ScTaO4 (scandium orthotantalate) [Pmn2_1, no. 31], (100) face, 5.9 Å thick film
functional: HISS+SOC
conduction band minimum below the vacuum level: 2.08 eV

Ca2BiF (001) surface [P2_1/c, no. 14], 10.3 Å thick film
functional: HSE06 hybrid DFT
conduction band minimum below the vacuum level: 2.28 eV

InSb3STe5 [Cm, no. 8], 2D sheet, 3 monolayers
functional: rVV10
remark: doubtful
conduction band minimum below the vacuum level: 5.06 eV

SrGaAlSe4 (101) surface [P4/nbm, no. 125], 7.2 Å thick film
functional: r²SCAN+rVV10
conduction band minimum below the vacuum level: 3.50 eV

LaOH (110) surface [F-43m, no. 216], 6.0 Å thick film
functional: r²SCAN+rVV10
conduction band minimum below the vacuum level: 1.08 eV

ilmenite nickel titanium oxide (11-20) surface, 10.0 Å thick film
functional: HSE06 hybrid DFT
remark: not the ground state
conduction band minimum below the vacuum level: 4.04 eV

Ba2SeTe (010) surface [Pmmn, no. 59], 16.9 Å thick film
functional: SCAN+rVV10
conduction band minimum below the vacuum level: 2.44 eV

SnBr2 (stannous bromide) [P-3m1, no. 164], 2D sheet, 2 monolayers
functional: HSEsol
conduction band minimum below the vacuum level: 4.19 eV

KAs2 (010) surface [C2/m, no. 12], 10.9 Å thick film
functional: TM
conduction band minimum below the vacuum level: 3.04 eV

ScNbO4 (scandium orthoniobate) [C2/m, no. 12], (110) face, 7.4 Å thick film
functional: MS-B86bl
conduction band minimum below the vacuum level: 2.83 eV

InGaAs2, film, in (110) orientation,, about 8 Å thick, with phosphorus in place of the outermost arsenic
functional: r2SCAN meta-GGA
conduction band minimum below the vacuum level: 3.95 eV

Y2PtAs2 (11-20) surface [P6_3mc, no. 186], 8.5 Å thick film
functional: r2SCAN meta-GGA
remark: doubtful
conduction band minimum below the vacuum level: 3.59 eV

ZnTe (zinc telluride) [Pmmn, no. 59], (010) face, 6.6 Å thick film
functional: BEEF-vdW
conduction band minimum below the vacuum level: 3.92 eV
measured: ZnTe (F-43m): electron affinity 3.5 eV (300 K)

Sb4SSeTe4, neutral V_Te defect (site 1 of 4) in a sheet, supercell of 20 atoms
functional: HSE06 hybrid DFT
remark: doubtful
conduction band minimum below the vacuum level: 4.28 eV

NaMoF6 [Fm-3m], (001) surface, 4.2 Å film
functional: SCAN+rVV10
conduction band minimum below the vacuum level: 5.33 eV

LuHOSe (010) surface [P2_1/m, no. 11], 5.8 Å thick film
functional: AM05
conduction band minimum below the vacuum level: 2.19 eV